crystal	system	theory	remark	result
In-Ga-Zn oxide (amorphous, 1:3:2 metal atomic ratio)	In atom (neighbours O at 2.04, 2.16, 2.18, 2.21, 2.21 and 2.30 Å; nearest metal Ga at 2.98 Å; 4.09 Å from the defect) at interstitial H (charge 0; as H on metal; nearest metals Zn at 1.6 Å, Ga at 2.5 Å, Zn at 2.8 Å, Ga at 3.0 Å and In at 3.2 Å)	LAK on r2SCAN geometries	a learned potential made the glass; the structure isn't a minimum in HSE06; this form is never the stable one in HSE06	net s spin on the atom (in its PAW sphere) -0.001 electrons; net p spin on the atom (in its PAW sphere) 0.000 electrons; net d spin on the atom (in its PAW sphere) 0.001 electrons
amorphous Ga2O3 (a-Ga2O3)	Ga atom (neighbours O at 1.84, 1.87 and 1.90 Å; nearest metal Ga at 3.07 Å; 1.71 Å from the defect) with the most spin in its sphere at an O vacancy holding one H (charge 0; as H on metal; the missing O was bonded to 3 Ga; nearest metals Ga at 1.7 Å, Ga at 1.9 Å, Ga at 2.5 Å, Ga at 3.3 Å and Ga at 3.3 Å)	HSE06 on r2SCAN geometries	a learned potential made the glass; this form is never the stable one in HSE06	net s spin on the atom (in its PAW sphere) 0.205 electrons; net p spin on the atom (in its PAW sphere) 0.143 electrons; net d spin on the atom (in its PAW sphere) 0.000 electrons
In-Ga-Zn oxide (amorphous, 1:3:6 metal atomic ratio)	Zn atom (neighbours O at 1.90, 1.96 and 1.99 Å; nearest metal Zn at 2.64 Å; 1.96 Å from the defect) at an O vacancy (charge +1; the missing O was bonded to 4 Zn; nearest metals Zn at 1.9 Å, Zn at 2.0 Å, Zn at 2.8 Å, Zn at 2.9 Å and Zn at 3.2 Å)	HSE06 on r2SCAN geometries	a learned potential made the glass; this form is never the stable one in HSE06	net s spin on the atom (in its PAW sphere) 0.057 electrons; net p spin on the atom (in its PAW sphere) 0.051 electrons; net d spin on the atom (in its PAW sphere) 0.011 electrons
In-Ga-Zn oxide (amorphous, 2:1:3 metal atomic ratio)	O atom (neighbours Ga at 1.86 Å (which has 3 O), In at 2.14 Å (5 O), In at 2.16 Å (6 O); 2.9 Å from the defect) at an O vacancy (charge +1; the missing O was bonded to 1 In, 1 Ga and 2 Zn; nearest metals Ga at 1.8 Å, Zn at 2.2 Å, Zn at 2.3 Å, In at 2.5 Å and Zn at 3.5 Å)	r2SCAN	a learned potential made the glass; this form is never the stable one in HSE06	net s spin on the atom (in its PAW sphere) 0.004 electrons; net p spin on the atom (in its PAW sphere) 0.040 electrons
amorphous InGaZnO4 (cooled at 270 K/ps)	Ga atom (neighbours O at 1.79, 1.89 and 1.90 Å; nearest metal Ga at 2.98 Å; 1.7 Å from the defect) with the most spin in its sphere at an O vacancy (charge +1; the missing O was bonded to 1 In, 1 Ga and 2 Zn; nearest metals Ga at 1.7 Å, In at 2.4 Å, Zn at 2.4 Å, Zn at 2.9 Å and Zn at 3.4 Å)	r2SCAN	a learned potential made the glass; the structure isn't a minimum in HSE06; this form is never the stable one in HSE06	net s spin on the atom (in its PAW sphere) 0.076 electrons; net p spin on the atom (in its PAW sphere) 0.091 electrons; net d spin on the atom (in its PAW sphere) 0.013 electrons
In-Ga-Zn oxide (amorphous, 5:1:6 metal atomic ratio)	In atom (neighbours O at 2.11, 2.12, 2.14 and 2.19 Å; nearest metal Zn at 3.08 Å; 1.71 Å from the defect) with the most spin in its sphere at an O vacancy (charge +1; the missing O was bonded to 4 In; nearest metals In at 1.7 Å, In at 2.2 Å, In at 2.3 Å, In at 2.4 Å and Zn at 3.7 Å)	r2SCAN	a learned potential made the glass; it may ionize in a larger cell; this form is never the stable one in HSE06	net s spin on the atom (in its PAW sphere) 0.070 electrons; net p spin on the atom (in its PAW sphere) 0.040 electrons; net d spin on the atom (in its PAW sphere) 0.004 electrons
amorphous In-Zn-O with In:Zn = 1:2	In atom (neighbours O at 2.06, 2.08, 2.15, 2.18 and 2.40 Å; nearest metal Zn at 3.03 Å; 3.04 Å from the defect) at interstitial H (charge 0; as H on metal; nearest metals Zn at 2.2 Å, In at 2.5 Å, In at 2.6 Å, In at 2.9 Å and Zn at 3.0 Å)	r2SCAN	a learned potential made the glass; the structure isn't a minimum in HSE06; this form is never the stable one in HSE06	net s spin on the atom (in its PAW sphere) -0.001 electrons; net p spin on the atom (in its PAW sphere) -0.001 electrons; net d spin on the atom (in its PAW sphere) 0.000 electrons
amorphous Ga-Zn-O with Ga:Zn = 1:1	Ga atom (neighbours O at 1.86, 1.90 and 1.92 Å; nearest metal Zn at 2.92 Å; 1.91 Å from the defect) with the most spin in its sphere at an O vacancy (charge +1; the missing O was bonded to 1 Ga and 3 Zn; nearest metals Ga at 1.9 Å, Zn at 2.5 Å, Zn at 2.6 Å, Zn at 2.7 Å and Ga at 3.6 Å)	r2SCAN	a learned potential made the glass; this form is never the stable one in HSE06	net s spin on the atom (in its PAW sphere) 0.164 electrons; net p spin on the atom (in its PAW sphere) 0.120 electrons; net d spin on the atom (in its PAW sphere) 0.001 electrons
In-Ga-Zn oxide (amorphous, 1:1:2 metal atomic ratio)	Ga atom (neighbours O at 1.88, 1.93, 1.93 and 2.07 Å; nearest metal Zn at 2.81 Å; 1.76 Å from the defect) at an O vacancy (charge +1; the missing O was bonded to 2 Ga and 1 Zn; nearest metals Ga at 1.5 Å, Ga at 1.8 Å, Zn at 2.0 Å, In at 3.2 Å and Zn at 3.2 Å)	LAK on r2SCAN geometries	a learned potential made the glass; the structure isn't a minimum in HSE06; this form is never the stable one in HSE06	net s spin on the atom (in its PAW sphere) 0.019 electrons; net p spin on the atom (in its PAW sphere) 0.046 electrons; net d spin on the atom (in its PAW sphere) 0.015 electrons
amorphous Ga-Zn-O with Ga:Zn = 5:1	Ga atom (neighbours O at 1.84, 1.86, 1.87 and 1.95 Å; nearest metal Ga at 2.96 Å; 3.73 Å from the defect) at an O vacancy (charge +1; the missing O was bonded to 3 Ga; nearest metals Ga at 1.7 Å, Ga at 1.8 Å, Ga at 2.3 Å, Ga at 3.4 Å and Ga at 3.4 Å)	r2SCAN	a learned potential made the glass; this form is never the stable one in HSE06	net s spin on the atom (in its PAW sphere) 0.002 electrons; net p spin on the atom (in its PAW sphere) 0.002 electrons; net d spin on the atom (in its PAW sphere) 0.001 electrons
amorphous In-Zn-O with In:Zn = 1:1	In atom (neighbours O at 2.09, 2.09, 2.11, 2.23, 2.29 and 2.59 Å; nearest metal Zn at 2.89 Å; 4.53 Å from the defect) at interstitial H (charge 0; as H on metal; nearest metals Zn at 1.8 Å, Zn at 1.8 Å, Zn at 2.9 Å, Zn at 3.1 Å and In at 3.6 Å)	HSE06 on r2SCAN geometries	a learned potential made the glass; this form is never the stable one in HSE06	net s spin on the atom (in its PAW sphere) -0.001 electrons; net p spin on the atom (in its PAW sphere) 0.000 electrons; net d spin on the atom (in its PAW sphere) 0.001 electrons
In-Ga-Zn oxide (amorphous, 1:4:1 metal atomic ratio)	O atom (neighbours Ga at 1.83 Å (which has 4 O), Ga at 1.86 Å (3 O), Zn at 1.86 Å (4 O); 3.09 Å from the defect) at an O vacancy (charge +1; the missing O was bonded to 2 Ga and 1 Zn; nearest metals Zn at 1.8 Å, Ga at 1.8 Å, Ga at 2.3 Å, Zn at 3.5 Å and In at 3.6 Å)	r2SCAN	a learned potential made the glass; this form is never the stable one in HSE06	net s spin on the atom (in its PAW sphere) 0.007 electrons; net p spin on the atom (in its PAW sphere) 0.050 electrons
In-Ga-Zn oxide (amorphous, 5:1:3 metal atomic ratio)	O atom (neighbours Zn at 1.96 Å (which has 4 O), In at 2.09 Å (6 O), In at 2.17 Å (3 O), In at 2.55 Å (6 O); 4.23 Å from the defect) at an O vacancy holding one H (charge 0; as H on metal; the missing O was bonded to 2 In, 1 Ga and 1 Zn; nearest metals Ga at 2.0 Å, In at 2.1 Å, In at 2.2 Å, Zn at 2.4 Å and In at 3.4 Å)	r2SCAN	a learned potential made the glass; this form is never the stable one in HSE06	net s spin on the atom (in its PAW sphere) 0.003 electrons; net p spin on the atom (in its PAW sphere) 0.052 electrons
amorphous Ga-Zn-O with Ga:Zn = 1:2	O atom (neighbours Ga at 1.83 Å (which has 4 O), Ga at 1.87 Å (3 O), Zn at 2.07 Å (5 O); 3.2 Å from the defect) at an O vacancy (charge +1; the missing O was bonded to 2 Ga and 2 Zn; nearest metals Zn at 1.7 Å, Ga at 1.8 Å, Ga at 2.2 Å, Zn at 2.9 Å and Ga at 3.6 Å)	r2SCAN	a learned potential made the glass; this form is never the stable one in HSE06	net s spin on the atom (in its PAW sphere) 0.004 electrons; net p spin on the atom (in its PAW sphere) 0.063 electrons
amorphous In-Ga-Zn oxide (In:Ga:Zn = 3:1:2)	H atom (neighbours Zn at 1.84 Å (which has 4 O), In at 2.31 Å (5 O); nearest O at 2.17 and 2.40 Å) with the most spin in its sphere at interstitial H (charge 0; as H on metal; nearest metals Zn at 1.8 Å, In at 2.3 Å, In at 2.8 Å, Zn at 3.0 Å and Ga at 3.1 Å)	r2SCAN	a learned potential made the glass; the structure isn't a minimum in HSE06; this form is never the stable one in HSE06	net s spin on the atom (in its PAW sphere) 0.266 electrons
amorphous In-Ga-O with In:Ga = 3:1	O atom (neighbours In at 2.02 Å (which has 4 O), In at 2.10 Å (6 O), In at 2.12 Å (4 O); 3.11 Å from the defect) at an O vacancy (charge +1; the missing O was bonded to 3 In and 1 Ga; nearest metals In at 2.1 Å, In at 2.1 Å, Ga at 2.4 Å, In at 2.6 Å and In at 3.6 Å)	LAK on r2SCAN geometries	a learned potential made the glass; it may ionize in a larger cell; this form is never the stable one in HSE06	net s spin on the atom (in its PAW sphere) 0.005 electrons; net p spin on the atom (in its PAW sphere) 0.040 electrons